First-principles data

gas-phase dissociative electron attachment e⁻ + SnH3(OMe) → SnH3 + OCH3⁻
functional: CCSD(T)//ωB97X-D3(BJ)
remark: not checked against measurements
thermochemical threshold energy at 0 K: 1.82 eV

reaction GaClBr(g) + e⁻ → GaBr⁺(g) + Cl(g) + 2e⁻
functional: CCSD(T)//ωB97X-D3(BJ)
remark: not checked against measurements
thermochemical threshold energy at 0 K: 11.64 eV

dissociative ionization of gaseous CF3CHFCF3 by electron impact to give rearranged CF3CHCF3⁺, neutral F and 2 outgoing electrons, parent molecule: 1,1,1,2,3,3,3-heptafluoropropane
functional: PBE0-D3(BJ)//ωB97X-D3(BJ)
thermochemical threshold energy at 0 K: 13.84 eV

electron-impact ion-pair formation from gas-phase SnHI2 giving SnHI⁺ and I⁻
functional: ωB97M-V//ωB97X-D3(BJ)
remark: not checked against measurements
thermochemical threshold energy at 0 K: 7.06 eV

gas-phase dissociative electron attachment e⁻ + ZnMe2(SMe2) → ZnMe(SMe2) + CH3⁻
functional: r2SCAN-D4//ωB97X-D3(BJ)
remark: not checked against measurements
thermochemical threshold energy at 0 K: 3.05 eV

electron-impact ion-pair formation from gas-phase CF3NF2 giving NF2CF2⁺ and F⁻, parent molecule: pentafluoromethylamine
functional: CCSD(T)//ωB97X-D3(BJ)
remark: not checked against measurements
thermochemical threshold energy at 0 K: 10.83 eV

gas-phase dissociative electron attachment e⁻ + InMe2(iPr) → InMe2⁻ + iPr
functional: B2GP-PLYP-D3(BJ)//ωB97X-D3(BJ)
remark: not checked against measurements
thermochemical threshold energy at 0 K: 1.02 eV

gas-phase dissociative electron attachment e⁻ + NC4H8 → C4H7N (SMILES C1=NCCC1) + H⁻, parent molecule: the neutral radical of the pyrrolidino ligand
functional: PBE0-D3(BJ)//ωB97X-D3(BJ)
remark: not checked against measurements
thermochemical threshold energy at 0 K: 0.79 eV

gas-phase dissociative electron attachment e⁻ + SnCl(NMe2)2 → SnCl(NMe2) + NMe2⁻
functional: ωB97M-V//ωB97X-D3(BJ)
remark: not checked against measurements
thermochemical threshold energy at 0 K: 0.18 eV

the gas-phase dissociative electron attachment e⁻ + TaCl4(OAc) → TaCl4⁻ + OAc
functional: ωB97M-V//ωB97X-D3(BJ)
remark: not checked against measurements; a ground state's spin is unsure
thermochemical threshold energy at 0 K: 2.39 eV

dissociative attachment of a free electron to SiFI2 (gas phase, products SiI2⁻ and F)
functional: CCSD(T)//ωB97X-D3(BJ)
remark: not checked against measurements
thermochemical threshold energy at 0 K: 2.90 eV

reaction ZnH(SiH3)(g) + e⁻ → Zn(SiH3)(g) + H⁻(g)
functional: B2GP-PLYP-D3(BJ)//ωB97X-D3(BJ)
remark: not checked against measurements
thermochemical threshold energy at 0 K: 2.61 eV

the gas-phase dissociative electron attachment e⁻ + AlFBr → AlF + Br⁻
functional: CCSD(T)//ωB97X-D3(BJ)
remark: not checked against measurements
thermochemical threshold energy at 0 K: -1.10 eV

reaction Si2H4(g) + e⁻ → Si2H3⁺(g) + H(g) + 2e⁻, parent molecule: disilene
functional: r2SCAN-D4//ωB97X-D3(BJ)
remark: not checked against measurements
thermochemical threshold energy at 0 K: 11.00 eV

gas-phase electron-impact dissociative ionization LaCl3(OH2) + e⁻ → H2O⁺ + LaCl3 + 2e⁻
functional: PBE0-D3(BJ)//ωB97X-D3(BJ)
remark: not checked against measurements
thermochemical threshold energy at 0 K: 13.37 eV

gas-phase dissociative electron attachment e⁻ + MgHEt → MgH + C2H5⁻
functional: PBE0-D3(BJ)//ωB97X-D3(BJ)
remark: not checked against measurements
thermochemical threshold energy at 0 K: 2.61 eV

the gas-phase ion-pair formation e⁻ + SiF2(OtBu) → SiF2⁻ + OtBu⁺ (rearranged) + e⁻
functional: PBE0-D3(BJ)//ωB97X-D3(BJ)
remark: not checked against measurements
thermochemical threshold energy at 0 K: 8.41 eV

the gas-phase dissociative ionization e⁻ + SnMe2(OH)2 → SnMe(OH)2⁺ + CH3 + 2 e⁻
functional: ωB97M-V//ωB97X-D3(BJ)
remark: not checked against measurements
thermochemical threshold energy at 0 K: 10.12 eV

appearance of H⁺ from gaseous HfH3(SH) under electron impact (co-products: HfH2(SH) + 2 e⁻)
functional: CCSD(T)//ωB97X-D3(BJ)
remark: not checked against measurements
thermochemical threshold energy at 0 K: 16.95 eV

gas-phase dissociative electron attachment e⁻ + Co(NH2)(chd) → Co(chd) + NH2⁻, chd: 1,3-cyclohexadiene
functional: r2SCAN-D4//ωB97X-D3(BJ)
remark: not checked against measurements; a ground state's spin is unsure
thermochemical threshold energy at 0 K: 2.95 eV

reaction MoHCl(g) + e⁻ → MoCl⁺(g) + H(g) + 2e⁻
functional: ωB97M-V//ωB97X-D3(BJ)
remark: not checked against measurements
thermochemical threshold energy at 0 K: 10.47 eV

WCl3⁺ + OH⁻ channel in the electron-impact ion-pair dissociation of gas-phase WCl3(OH)
functional: r2SCAN-D4//ωB97X-D3(BJ)
remark: not checked against measurements; a ground state's spin is unsure
thermochemical threshold energy at 0 K: 10.68 eV

gas-phase dissociative electron attachment e⁻ + As(OEt)2 → As(OEt) + OEt⁻
functional: CCSD(T)//ωB97X-D3(BJ)
remark: not checked against measurements
thermochemical threshold energy at 0 K: 1.41 eV

gas-phase DEA channel ScCl3(CO) + e⁻ → ScCl3⁻ + CO
functional: B2GP-PLYP-D3(BJ)//ωB97X-D3(BJ)
remark: not checked against measurements
thermochemical threshold energy at 0 K: -1.05 eV

gas-phase dissociative ionization e⁻ + GaH3(NHMe2) → GaH2(NHMe2) + H⁺ + 2 e⁻
functional: PBE0-D3(BJ)//ωB97X-D3(BJ)
remark: not checked against measurements
thermochemical threshold energy at 0 K: 17.05 eV

gas-phase dissociative ionization e⁻ + Rh(Me-amd)2 → Rh(Me-amd) + Me-amd⁺ (rearranged) + 2 e⁻, Me-amd: N,N'-dimethylacetamidinato
functional: r2SCAN-D4//ωB97X-D3(BJ)
remark: not checked against measurements; a ground state's spin is unsure
thermochemical threshold energy at 0 K: 12.38 eV

gas-phase dissociative ionization e⁻ + IrMe(CO) → Ir(CO) + CH3⁺ + 2 e⁻
functional: B2GP-PLYP-D3(BJ)//ωB97X-D3(BJ)
remark: not checked against measurements
thermochemical threshold energy at 0 K: 12.20 eV

dissociative attachment of a free electron to PdBr2 (gas phase, products PdBr⁻ and Br)
functional: CCSD(T)//ωB97X-D3(BJ)
remark: not checked against measurements
thermochemical threshold energy at 0 K: -0.30 eV

gas-phase dissociative ionization e⁻ + PH(NMe2) → P(NMe2) + H⁺ + 2 e⁻
functional: PBE0-D3(BJ)//ωB97X-D3(BJ)
remark: not checked against measurements
thermochemical threshold energy at 0 K: 16.77 eV

gas-phase ion-pair formation e⁻ + APTES → CH3CH2OSi(CH2CH2CH2)(OCH2CH3)2⁺ (rearranged) + NH2⁻ + e⁻, parent molecule: (3-aminopropyl)triethoxysilane
functional: PBE0-D3(BJ)//ωB97X-D3(BJ)
remark: not checked against measurements
thermochemical threshold energy at 0 K: 8.52 eV

gas-phase dipolar dissociation e⁻ + AlBr3(CO) → AlBr3⁻ + CO⁺ + e⁻
functional: ωB97M-V//ωB97X-D3(BJ)
remark: not checked against measurements
thermochemical threshold energy at 0 K: 13.20 eV

dissociative electron ionisation of an isolated B(SH)2 molecule into B(SH)⁺, neutral SH and 2 outgoing electrons
functional: r2SCAN-D4//ωB97X-D3(BJ)
remark: not checked against measurements
thermochemical threshold energy at 0 K: 12.61 eV